First-principles data

Task: estimate the HSE06 on r2SCAN geometries result for an O atom (bonded to 2 In and 2 Ga; 2.87 Å from the defect) at an O vacancy holding one H (charge +1; as H on metal; the missing O was bonded to 1 In and 2 Zn; nearest metals Zn at 1.8 Å, In at 2.2 Å, Zn at 2.3 Å, In at 2.8 Å and Ga at 3.1 Å) in amorphous phase of InGaZnO₄ (270 K/ps quench) (remark: such values missed their lab check; a learned potential made the glass; includes a lasting rearrangement of the glass).
Answer: ¹⁷O quadrupolar coupling constant C_Q 3.81 MHz

Q: What does transition-state theory on optB88-vdW//r2SCAN+rVV10 give for the reaction GeH4 → GeH3* + H* on amorphous Al2O3 with 7.2 OH per nm² (1.11 nm² cell, gas at 10 Pa) (remark: r2SCAN+rVV10 missed its lab check on sticking probabilities; includes a surface proton's move; one patch of a glass that a learned potential made; the product can fall back, so it assumes a further step that takes 1 s; the slab has a lower form; with estimated vibrations)?
A: The log10(r_net / s⁻¹) per site at 150 °C, competing reactions neglected is -19.1, the log10(r_net / s⁻¹) per site at 250 °C, competing reactions neglected is -17.7, the log10(r_net / s⁻¹) per site at 350 °C, competing reactions neglected is -16.7 and the log10(r_net / s⁻¹) per site at 450 °C, competing reactions neglected is -16.0.

Q: What does rev-vdW-DF2//r2SCAN+rVV10 give for HCl adsorbed on Si(111), with one F on each top Si atom (coverage 0.87 per nm², intact) (remark: not checked against measurements; an idealized termination)?
A: The ΔE_ads (negative means binding) is -0.10 eV.

Task: estimate the r2SCAN+rVV10 result for the band of the C-H stretch of CH bonded to two C and Hf (5 modes per cell) at the reacting site after the step N-H* + HfCp(NMe2)3 → N-Hf(C5H5)(NMe2)2* + HNMe2 on (0001) face of beta-Si₃N₄ carrying 6.0 NH₂ sites and 6.0 NH sites per nm² (1.5 nm² supercell) (remark: such values missed their lab check in r2SCAN+rVV10; the product may have lower forms).
Answer: lowest harmonic frequency in the band 3193 cm^-1 and ω_harm (highest mode of the band) 3247 cm^-1

Task: estimate the r2SCAN+rVV10 result for the tetragonal P42/nmc phase of ZrO₂ with 12.5% of its cations replaced by Ce atoms clustered on adjacent sites (unstrained Zr₂₈Ce₄O₆₄ supercell) (remark: not checked against measurements).
Answer: Hill bulk modulus, BH 188 GPa and shear modulus (Voigt–Reuss–Hill average) 74 GPa

Task: estimate the r2SCAN+rVV10 result for the reaction Si-H + H2S → Si-SH + H2 of one molecule with one Si-H bond in a-SiN:H with 20 at.% H (Si₄₄N₆₂H₂₆ model) (at one 1.48 Å bond picked as typical, with the attacked Si bonded to 2 H and 2 N, and the leaving H to 1 Si, in the product) (remark: the glass is a bond-switching model).
Answer: net atomic charge on the attacked Si (Bader) 2.87 e and AIM charge on the sulfur atom from the reactant molecule -0.93 e

Task: estimate the r2SCAN meta-GGA result for an In atom (with a share of the trapped electrons; neighbours O at 2.08, 2.10, 2.19, 2.27 and 2.38 Å; nearest metal In at 3.05 Å; 5.49 Å from the defect) at interstitial H (charge -1; as a hydroxyl; nearest metals In at 2.6 Å, Ga at 2.6 Å, In at 2.8 Å, In at 2.8 Å and In at 3.1 Å) in In-Ga-O in the amorphous phase (In:Ga at. ratio 3:1) (remark: not checked against measurements; a learned potential made the glass; it may ionize in a larger cell; metals trap two of the electrons, and in HSE06 such forms are almost never as stable as charge +1; includes a lasting rearrangement of the glass; without the cell's charged background, about 0.2 eV higher per unit of positive charge; with the core hole its sign may differ).
Answer: In 1s binding energy shift without final-state effects, relative to the In average in the defect-free film -0.20 eV and initial-state In 1s core-level binding energy shift relative to the same atom in the defect-free structure 0.42 eV

Q: What does harmonic transition-state theory on rev-vdW-DF2 give for SiI₂N(C(CH₃)(NCH₃))(CH₃)* → SiIN(C(CH₃)(NCH₃))(CH₃)* + I* on the Co/Si-terminated CoSi(100) surface (remark: this method missed its lab check on barriers; an adsorbate has partly split; close to its periodic image, so may depend on the cell's size; the saddle has no imaginary mode on a rigid slab)?
A: The log10 of the site-normalized backward rate constant in s⁻¹ at unit coverages, 300 °C is 9.3.

Q: What does ωB97M-V//ωB97X-D3(BJ) give for the insertion reaction AlF₃ + SiF₂ → Al(SiF₃)F₂ in the gas phase?
A: The 298 K reaction enthalpy is -94.7 kJ/mol, the reaction free energy ΔG at 100 °C and 1 bar is -37.3 kJ/mol, the reaction free energy ΔG at 200 °C and 1 bar is -21.3 kJ/mol, the reaction free energy ΔG at 300 °C and 1 bar is -5.3 kJ/mol and the reaction free energy ΔG at 400 °C and 1 bar is 10.5 kJ/mol.

Task: estimate the r2SCAN+rVV10 result for RuO₄ bound to hydroxylated bixbyite-phase Y₂O₃(111), areal density of bridging OH 3.1/nm² (associative (non-dissociative) adsorption at 0.52 nm⁻²) (remark: not checked against measurements; the gap nearly closes, so it's sensitive to the cell and method).
Answer: ΔE_ads (negative means binding) -1.60 eV

Q: What does HSE06 on r2SCAN geometries give for O on C's site at the coherent twin boundary on (111) in SiC [F-43m] (a rotation twin, charge 0) (remark: not checked against measurements; the charge may not stay on the guest; a lower structure may be missing)?
A: The segregation energy at the site closest to the fault plane (negative = bound) is 0.503 eV and the segregation energy at the lowest-energy site near the fault (negative = bound) is 0.115 eV.

Task: estimate the PBE0-D3(BJ)//ωB97X-D3(BJ) result for gaseous MoMeCl3 (name: trichloro(methyl)molybdenum) (remark: not checked against measurements).
Answer: IE_v 8.60 eV, adiabatic ionization energy (AIE) 8.40 eV, EA (vertical) 1.53 eV, adiabatic electron affinity Eea 2.25 eV and first VDE of the corresponding monoanion 2.97 eV